At the r²SCAN+rVV10 level, BF3 on an otherwise clean Ta(110) surface (non-dissociative adsorption, θ = 0.81 nm⁻²) shows a shortest bond from adsorbate B to surface Ta of 2.46 Å, a shortest bond from adsorbate F to surface Ta of 2.28 Å and a largest change in B-F bond length on adsorption of 0.112 Å.